{"formula": "BeMnSe2", "sg": "I-42d", "xc": "r2SCAN+rVV10", "mean atomic volume [Å3/atom]": 20}
{"formula": "La4O5Se", "sg": "P-3m1", "xc": "GGA-PBE", "mean atomic volume [Å3/atom]": 19}
{"formula": "tin selenohypodiphosphate", "sg": "C2/m", "xc": "optB86b-vdW", "calculated monolayer E_g,dir − E_g [eV]": 0.00, "IP of the freestanding monolayer [eV]": 5.12, "vacuum level difference across the freestanding monolayer [eV]": 0.00, "calculated band gap shift of the free-standing single layer relative to the bulk [eV]": 0.56, "net magnetic moment per unit area of a freestanding monolayer [μB per nm²]": 0}
{"formula": "CaMg5As4", "sg": "P-3m1", "xc": "HSE", "calculated minimum direct band gap [eV]": 2.03}
{"formula": "K2MgH4", "sg": "I4/mmm", "xc": "r²SCAN", "crystallographic density D_x [g/cm3]": 1.29, "E_hull (compound itself excluded from the hull) [meV/atom]": 178, "E_coh [eV per atom]": 2.00}
{"formula": "SbBrCl2F6", "sg": "P-1", "xc": "r2SCAN+D4", "formation energy per atom [eV per atom]": -1.7}
{"formula": "Na3Li5Fe4O12", "sg": "C2", "case": "element: Fe", "xc": "r2SCAN, contact part", "contact contribution to the magnetic hyperfine field at the Fe site [T]": 29.7}
{"formula": "KTi2(BO3)3", "sg": "P63/m", "xc": "r2SCANh", "net spin moment [μB/atom]": 0.0}
{"formula": "Na2Mo5O4N5", "sg": "P4/mmm", "xc": "GGA-PBE", "crystallographic density D_x [g/cm3]": 5.66, "E_hull (compound itself excluded from the hull) [meV/atom]": 185, "E_coh [eV per atom]": 5.46, "density of states at the Fermi energy [per eV per atom]": 0.39}
{"formula": "LuAuSe2", "sg": "P21/c", "xc": "r2SCAN+rVV10", "mean atomic volume [Å3/atom]": 24}
{"formula": "BaBi2O2F4", "sg": "I4/mmm", "xc": "HSEsol", "formation energy per atom [eV per atom]": -2.5}
{"formula": "Ni5Be3Bi2", "sg": "P4/nmm", "xc": "r2SCAN+rVV10", "formation energy per atom [eV per atom]": -0.2}